DFT results

[r²SCAN] zircon-type cerium(IV) silicate: density ρ = 5.06 g/cm^3, E_hull (compound itself excluded from the hull) = 22 meV atom⁻¹, atomisation energy per atom = 6.68 eV per atom
[r²SCAN] NbPtSi (space group Pnma), (210) surface: workfunction = 4.66 eV
[GGA-PBEsol] AlAs grown cation-first on GaAs that is strained by −0.5%: unsigned barrier strain = 0.763 %
[GGA-PBEsol] Si(111) terminated with 1/3 ML each of CH3, Cl and H at +2.5% strain: energy of grafting = -0.142 eV per site
[r²SCAN+rVV10] β-hafnium nitride iodide: formation energy = -1.64 eV per atom
[r²SCAN] YTeS (space group Cmce, #64): density ρ = 5.06 g/cm^3, atomisation energy per atom = 4.85 eV per atom
[r²SCAN] Cu2Al2HTe4 (space group P1, #1): density ρ = 4.97 g/cm^3, atomisation energy per atom = 3.15 eV per atom, DOS at the Fermi level = 0.33 per eV per atom
[DD-RSH-CAM with spin-orbit coupling] ZrPtGe (space group F-43m, #216): theoretical band gap = 1.26 eV